DFT results

Q: What does r2SCAN ΔSCF on r2SCAN+rVV10 geometries give for a surface O atom (bonded to 2 La, and to Si of the adsorbate; 0.1 Å above the adsorbate-free surface's top heavy atom) beside reacted SiHCl3 (split into Cl2HSi (on O) and Cl (on La)) on hydroxylated hexagonal La2O3(0001) with a surface OH concentration of 10.0 × 10¹⁴ cm⁻² (surface coverage 0.83 nm⁻²) (remark: its lab check passed, but had no case like this; one of several forms of this termination; the surface is metastable, as it has a lower form; the substrate's O line converged slowly; other products may be lower)?
A: The initial-state part of the O 1s shift (relative to the substrate's own line) is 1.37 eV.